Simulation summary

PET-MAD-S 1.6 (machine-learned potential) predicts that Y2Ni2O5 (P42/m) has an elastic tensor component C44 of 47.89 GPa, a maximum phonon frequency at Γ (simulation cell) of 644.3 cm-1, a Hill-averaged Poisson ratio of 0.318, a longitudinal sound velocity v_l (polycrystalline) of 6.554 km s⁻¹, a polycrystalline transverse sound velocity of 3.389 km s⁻¹ and a Debye temperature Θ_D from the average sound velocity of 501.8 K.
SevenNet-0 (machine-learned potential) gives HfTiNbN3 (P3m1) an elastic tensor component C44 of 137.3 GPa, a Hill-averaged Poisson ratio of 0.360, a longitudinal sound velocity v_l (polycrystalline) of 6.548 km s⁻¹, a polycrystalline transverse sound velocity of 3.066 km s⁻¹ and a Debye temperature Θ_D from the average sound velocity of 464.9 K.
PET-OMAD-S (machine-learned potential) predicts that K4InCl5 (I4/m) has an elastic tensor component C44 of 5.37 GPa, a maximum phonon frequency at Γ (simulation cell) of 140.4 cm-1, a Hill-averaged Poisson ratio of 0.299, a longitudinal sound velocity v_l (polycrystalline) of 3.556 km s⁻¹, a polycrystalline transverse sound velocity of 1.903 km s⁻¹ and a Debye temperature Θ_D from the average sound velocity of 202.5 K.
SevenNet-0 (machine-learned potential) predicts that Li3Hg2In3Se8 (P-4) has an elastic tensor component C44 of 16.64 GPa, a Hill-averaged Poisson ratio of 0.327, a longitudinal sound velocity v_l (polycrystalline) of 3.010 km s⁻¹, a polycrystalline transverse sound velocity of 1.525 km s⁻¹ and a Debye temperature Θ_D from the average sound velocity of 167.6 K.
PET-OMat-S (machine-learned potential) predicts that RuCo4Al5 (P4/mmm) has an elastic tensor component C44 of 131.2 GPa, a Hill-averaged Poisson ratio of 0.254, a longitudinal sound velocity v_l (polycrystalline) of 6.987 km s⁻¹, a polycrystalline transverse sound velocity of 4.016 km s⁻¹ and a Debye temperature Θ_D from the average sound velocity of 579.5 K.
DFT-PBEsol predicts that Hg2ZnTe3 (I-4m2) has an elastic tensor component C44 of 23.42 GPa, a Hill-averaged Poisson ratio of 0.335, a longitudinal sound velocity v_l (polycrystalline) of 3.016 km s⁻¹, a polycrystalline transverse sound velocity of 1.503 km s⁻¹ and a Debye temperature Θ_D from the average sound velocity of 157.8 K.
DFT-PBEsol gives delafossite AgInO2 (R-3m) an elastic tensor component C44 of 11.48 GPa and a Hill-averaged Poisson ratio of 0.382.
PET-OMat-S (machine-learned potential) gives K2CdGeS4 (I-42m) an elastic tensor component C44 of 7.27 GPa, a maximum phonon frequency at Γ (simulation cell) of 359.8 cm-1, a Hill-averaged Poisson ratio of 0.286, a longitudinal sound velocity v_l (polycrystalline) of 3.553 km s⁻¹, a polycrystalline transverse sound velocity of 1.946 km s⁻¹ and a Debye temperature Θ_D from the average sound velocity of 218.6 K.
DFT-PBEsol gives LaBiPbSnO6 (R3) an elastic tensor component C44 of 29.96 GPa, a maximum phonon frequency at Γ (simulation cell) of 558.5 cm-1, a Hill-averaged Poisson ratio of 0.348, a longitudinal sound velocity v_l (polycrystalline) of 3.779 km s⁻¹, a polycrystalline transverse sound velocity of 1.822 km s⁻¹ and a Debye temperature Θ_D from the average sound velocity of 244.3 K.
DFT-PBEsol predicts that SrNb2O6 (P-31m) has an elastic tensor component C44 of 37.59 GPa, a maximum phonon frequency at Γ (simulation cell) of 729.5 cm-1, a Hill-averaged Poisson ratio of 0.315, a longitudinal sound velocity v_l (polycrystalline) of 5.732 km s⁻¹, a polycrystalline transverse sound velocity of 2.978 km s⁻¹ and a Debye temperature Θ_D from the average sound velocity of 409.5 K.
PET-OMat-S (machine-learned potential) predicts that KYTe4 (P4/nbm) has an elastic tensor component C44 of 8.89 GPa, a maximum phonon frequency at Γ (simulation cell) of 172.5 cm-1, a Hill-averaged Poisson ratio of 0.257, a longitudinal sound velocity v_l (polycrystalline) of 3.000 km s⁻¹, a polycrystalline transverse sound velocity of 1.715 km s⁻¹ and a Debye temperature Θ_D from the average sound velocity of 173.4 K.
MEAM (force field) predicts that MnFe3Ni (I4mm) has an elastic tensor component C44 of 103.5 GPa, a Hill-averaged Poisson ratio of 0.333, a longitudinal sound velocity v_l (polycrystalline) of 5.506 km s⁻¹, a polycrystalline transverse sound velocity of 2.758 km s⁻¹ and a Debye temperature Θ_D from the average sound velocity of 404.7 K.
PET-MAD-S 1.6 (machine-learned potential) predicts that LiBaAlF6 (P312) has an elastic tensor component C44 of 35.22 GPa, a Hill-averaged Poisson ratio of 0.318, a longitudinal sound velocity v_l (polycrystalline) of 4.845 km s⁻¹, a polycrystalline transverse sound velocity of 2.503 km s⁻¹ and a Debye temperature Θ_D from the average sound velocity of 346.1 K.
MACE-MPA-0 (machine-learned potential) gives Ru4FeGa5 (P4/mmm) an elastic tensor component C44 of 78.27 GPa, a Hill-averaged Poisson ratio of 0.295, a longitudinal sound velocity v_l (polycrystalline) of 5.111 km s⁻¹, a polycrystalline transverse sound velocity of 2.754 km s⁻¹ and a Debye temperature Θ_D from the average sound velocity of 381.0 K.
DFT-r2SCAN predicts that Rb5CuBi2 (R-3m) has an elastic tensor component C44 of 1.65 GPa, a Hill-averaged Poisson ratio of 0.353, a longitudinal sound velocity v_l (polycrystalline) of 2.110 km s⁻¹, a polycrystalline transverse sound velocity of 1.004 km s⁻¹ and a Debye temperature Θ_D from the average sound velocity of 96.74 K.
PET-MAD-S 1.6 (machine-learned potential) gives Ru2RhPt (P4mm) an elastic tensor component C44 of 154.0 GPa, a Hill-averaged Poisson ratio of 0.270, a longitudinal sound velocity v_l (polycrystalline) of 5.478 km s⁻¹, a polycrystalline transverse sound velocity of 3.076 km s⁻¹ and a Debye temperature Θ_D from the average sound velocity of 423.0 K.
MACE-MPA-0 (machine-learned potential) gives Ca2Ir4ZnGa3 (P-4m2) an elastic tensor component C44 of 31.08 GPa and a Hill-averaged Poisson ratio of 0.370.
EAM (force field) gives Co5Pt4Ni4 (I4/m) an elastic tensor component C44 of 86.08 GPa, a Hill-averaged Poisson ratio of 0.370, a longitudinal sound velocity v_l (polycrystalline) of 4.424 km s⁻¹, a polycrystalline transverse sound velocity of 2.011 km s⁻¹ and a Debye temperature Θ_D from the average sound velocity of 295.4 K.
DFT-r2SCAN gives CsK2Br3 (I4/mmm) an elastic tensor component C44 of 3.90 GPa, a Hill-averaged Poisson ratio of 0.289, a longitudinal sound velocity v_l (polycrystalline) of 2.744 km s⁻¹, a polycrystalline transverse sound velocity of 1.494 km s⁻¹ and a Debye temperature Θ_D from the average sound velocity of 143.8 K.
SevenNet-0 (machine-learned potential) predicts that LaYBi (I4/mmm) has an elastic tensor component C44 of 16.51 GPa, a Hill-averaged Poisson ratio of 0.337, a longitudinal sound velocity v_l (polycrystalline) of 3.190 km s⁻¹, a polycrystalline transverse sound velocity of 1.580 km s⁻¹ and a Debye temperature Θ_D from the average sound velocity of 167.7 K.
EAM (force field) gives AgCu (R-3m) an elastic tensor component C44 of 32.10 GPa and a Hill-averaged Poisson ratio of 0.368.
MACE-MPA-0 (machine-learned potential) predicts that GdScSb (P4/nmm) has an elastic tensor component C44 of 21.61 GPa, a Hill-averaged Poisson ratio of 0.296, a longitudinal sound velocity v_l (polycrystalline) of 4.039 km s⁻¹, a polycrystalline transverse sound velocity of 2.172 km s⁻¹ and a Debye temperature Θ_D from the average sound velocity of 243.5 K.
PET-OMat-S (machine-learned potential) gives Y3RhPd2Sn3 (P-62m) an elastic tensor component C44 of 57.75 GPa, a Hill-averaged Poisson ratio of 0.332, a longitudinal sound velocity v_l (polycrystalline) of 4.245 km s⁻¹, a polycrystalline transverse sound velocity of 2.129 km s⁻¹ and a Debye temperature Θ_D from the average sound velocity of 255.0 K.
PET-MAD-S 1.6 (machine-learned potential) predicts that Ba4AgZn (P4/mmm) has an elastic tensor component C44 of 7.49 GPa and a Hill-averaged Poisson ratio of 0.284.